DFT results

Calculations on P substituting for O in Ti6O in C2/m (1 in 4) with DFT-r2SCAN yield a substitution energy of 5.0 eV.
With optPBE-vdW, we obtain for V substituting for Al (site 2 of 2) in D022 TiAl3 in I4/mmm (1 in 27) (remark: doubtful: it includes the strain energy of another functional's geometry) a substitution energy of 1.2 eV.
Calculations on Ge substituting for W in W2B in I4/mcm (1 in 16) with AM05 (remark: doubtful: it includes the strain energy of another functional's geometry) yield a substitution energy of 1.9 eV.
Calculations on Au replacing Co in CoPd3Si4 in Pm (1 in 4) with DFT-PBEsol yield a substitution energy of 1.5 eV.
With r2SCAN+SOC, we obtain for Sc replacing Cu (site 2 of 2) in Cu3SbS4 in Pmn2_1 (1 in 12) (remark: doubtful: it includes the strain energy of another functional's geometry) a substitution energy of -3.1 eV.
Calculations on Se replacing O in Sr4IrO6 in R-3c (1 in 24) with optPBE-vdW (remark: doubtful: it includes the strain energy of another functional's geometry) yield a substitution energy of 3.5 eV.
Calculations on Pt replacing Ni in delta-Al3Ni2 (1 in 12) with MACE-MPA-0 (machine-learned potential) yield a substitution energy of -0.8 eV.
Calculations on Cl replacing S (site 1 of 3) in BaCaGeS4 in P2_1/m (1 in 16) with DFT (LDA) (remark: doubtful: it includes the strain energy of another functional's geometry) yield a substitution energy of 0.2 eV.
Calculations on Ta substituting for Re in Nb2WReSe8 in Pmm2 (1 in 4) with MACE-MPA-0 (machine-learned potential) (remark: doubtful: it includes the strain energy of another functional's geometry) yield a substitution energy of -2.4 eV.
Calculations on Hf substituting for Nb in NbCoAl in I4mm (1 in 9) with DFT-HSE06 (remark: doubtful) yield a substitution energy of -0.1 eV.
With PET-MAD-S 1.6 (machine-learned potential), we obtain for Te replacing Po in Cs2PoAt6 in Fm-3m (1 in 4) a substitution energy of 0.6 eV.
With r2SCAN+SOC, we obtain for Ca replacing Mg in MgRhPdZn in F-43m (1 in 8) (remark: doubtful) a substitution energy of 0.9 eV.
With AM05, we obtain for Pd substituting for W in tetragonal WO3 in P4/ncc (1 in 8) (remark: doubtful: it includes the strain energy of another functional's geometry) a substitution energy of 10.6 eV.
Calculations on W replacing Zr in Ca4Zr3TaN8 in R-3m (1 in 6) with DFT-HSE06 yield a substitution energy of 4.2 eV.
With DFT (LDA), we obtain for As substituting for Se (site 3 of 3) in a sheet of In4Se3S (1 in 12) (remark: doubtful: it includes the strain energy of another functional's geometry) a substitution energy of 1.9 eV.
Calculations on Pb substituting for Fe (next to 8 Fe) in Fe11Si5 in Pm-3m (1 in 22) with SevenNet-0 (machine-learned potential) yield a substitution energy of 4.1 eV.
Calculations on Si replacing Ga (5-fold site) in CaPt4Ga6 in P-6m2 (1 in 18) with DFT-r2SCAN yield a substitution energy of 0.0 eV.
With DFT-r2SCAN, we obtain for Ti replacing Si in orthorhombic copper zinc silicon sulfide (1 in 4) a substitution energy of -1.8 eV.
With PET-OMAD-S (machine-learned potential), we obtain for As replacing Si in LaPdSi in P6_3/mmc (1 in 8) a substitution energy of -1.2 eV.
With PBEsol+D3, we obtain for S substituting for Se (site 1 of 2) in BaGa2Se4 in Cccm (1 in 16) (remark: doubtful: it includes the strain energy of another functional's geometry) a substitution energy of -0.3 eV.
With r2SCAN+D3(BJ), we obtain for B replacing Cu in SrCu2O2 in I4_1/amd (1 in 12) a substitution energy of -0.5 eV.
With rMS-RPBEl, we obtain for Se replacing O (site 1 of 3) in thortveitite-type calcium pyroarsenate in C2/m (1 in 21) (remark: doubtful: it includes the strain energy of another functional's geometry) a substitution energy of 3.5 eV.
With DFT-PBEsol, we obtain for As replacing Se (next to 1 Nb and 2 Zr) in a sheet of Zr2NbSe6 (1 in 18) a substitution energy of 1.4 eV.
Calculations on Te replacing Se (next to 2 Ir and 1 Ni) in IrNiSe4 in C2/m (1 in 24) with vdW-DF-cx (remark: doubtful: it includes the strain energy of another functional's geometry) yield a substitution energy of 0.2 eV.
With DFT-HSE06, we obtain for Se substituting for Te in K2TeS3 in P21/c (1 in 4) (remark: doubtful: it includes the strain energy of another functional's geometry) a substitution energy of 0.6 eV.
With optB88-vdW, we obtain for Bi replacing Se (site 3 of 7) in TiMo3Se7Te in P1 (1 in 14) (remark: doubtful: it includes the strain energy of another functional's geometry) a substitution energy of 1.9 eV.
Calculations on Cd replacing Ca in CaMgY2Au4 in R-3m (1 in 4) with DFT-r2SCAN yield a substitution energy of 0.6 eV.
With DFT-HSE06, we obtain for Nb replacing Hf in Hf4CuSi in P4/mcc (1 in 16) a substitution energy of 0.1 eV.
With r2SCAN+D3(BJ), we obtain for N replacing O in KBaTa2O6 in I4/mmm (1 in 18) a substitution energy of 2.8 eV.
With SCAN+rVV10, we obtain for Ta replacing Ti in TiAuAl in F-43m (1 in 8) (remark: doubtful: it includes the strain energy of another functional's geometry) a substitution energy of 1.7 eV.
Calculations on Pt replacing Au in Ba2AuSn3 in Fmmm (1 in 4) with r2SCAN+SOC (remark: doubtful: it includes the strain energy of another functional's geometry) yield a substitution energy of -0.2 eV.
With DFT-r2SCAN, we obtain for W substituting for Al (site 2 of 2) in D022 NbAl3 in I4/mmm (1 in 27) a substitution energy of 2.7 eV.